Compound  Symmetry  Theory  Remark  Energy of mixing from Hf3Rh3Ni2B and Ti3Rh3Ni2B in the P-62m structure [meV/atom]
Hf2TiRh3Ni2B  Amm2  WC  doubtful: it includes the strain energy of another functional's geometry  12.53